DFT results

Q: What does GAM give for Ba4ZnAg2Al (Pmm2) (remark: doubtful: it includes the strain energy of another functional's geometry)?
A: The energy of mixing from Ba4Zn3Al and Ba4Ag3Al in the Pmm2 structure is 11.94 meV/atom.

Task: estimate the rVV10 result for Sr_{In} in trigonal InSiTe3 (#162) (1-in-6 replacement) (remark: doubtful).
Answer: substitution energy -1.84 eV

Task: estimate the PBEsol+DMFT result for neutral K_{i} in trigonal AgF6KRu (#149) (simulation box of 27 atoms) (remark: doubtful: the cells may be in different spin or electronic states, so their differences needn't come from the stated change).
Answer: largest lasting moment of a d shell in the paramagnet 0.952 μB and largest instantaneous moment of a d shell 1.286 μB

Q: What does DFT-r2SCAN give for Ti_{In} in tetragonal InO4P (#141) (1-in-8 replacement)?
A: The net spin moment of the cell is 1 μB and the largest spin moment on one atom is 0.852 μB.

Q: What does DFT-PBEsol give for the (11-20) surface of HgMgTe2 (R3m) (4.6 Å film)?
A: The surface energy is 0.23 J/m².

Q: What does HISS give for a (010) surface slab of C6Hf5Ta (≈15-Å-thick layer, film plane {110} in the underlying cubic frame, outermost C exchanged for B)?
A: The calculated band gap is 0.00 eV.

Task: estimate the HSE06+D3 result for trigonal ScSiTe3 (#162).
Answer: volume 31.0 Å³ per atom

Q: What does DFT-r2SCAN give for Zr_{Hf} in orthorhombic BiCuHfS4 (#74) (1-in-4 replacement)?
A: The lattice constant a is 7.505 Å, the lattice constant b is 7.598 Å, the lattice constant c is 10.90 Å, the mean distance from the doped site to its 6 nearest neighbours is 2.598 Å and the change in volume per atom is 0.202 %.

Q: What does DFT-r2SCAN give for a (001)-oriented orthorhombic PbSr2 surface (#62) (15.1-Å-thick slab)?
A: The electron affinity is 2.48 eV.

Task: estimate the DD-RSH-CAM result for triclinic H4CdCN2OCl2 (#2).
Answer: calculated widest gap near the Fermi level 7.346 eV and calculated gap between filled and empty levels 7.346 eV

Task: estimate the PBEsol+D3(BJ) result for a (100)-oriented tetragonal ordered Mg0.75Zn0.25O surface (#129) (7.5-Å-thick slab).
Answer: electron affinity 3.01 eV

Q: What does MACE-MPA-0 (machine-learned potential) give for a (110)-oriented tetragonal Co5Rh4 surface (#139) (10.8-Å-thick slab)?
A: The surface energy is 2.04 J/m².

Task: estimate the DFT-r2SCAN result for the (100) surface of BaPd2Ga (Pmmn) (8.7 Å film).
Answer: surface energy 0.88 J/m²

Task: estimate the rSCAN result for a (001)-oriented monoclinic AsRuTe surface (#14) (11.7-Å-thick slab) (remark: doubtful: it includes the strain energy of another functional's geometry).
Answer: surface energy 1.10 J/m²

Task: estimate the DFT-PBEsol result for tetragonal SbScSr (#129).
Answer: elastic constant C33 64.18 GPa, elastic constant C44 25.67 GPa, Poisson's ratio (Hill average) 0.240, longitudinal speed of sound in a polycrystal 4.027 km/s, transverse speed of sound in a polycrystal 2.355 km/s and elastic Debye temperature 252.7 K

Q: What does DFT-r2SCAN give for trigonal Bi4Mg5Sr (#164)?
A: The calculated widest gap near the Fermi level is 0.591 eV and the calculated gap between filled and empty levels is 0.591 eV.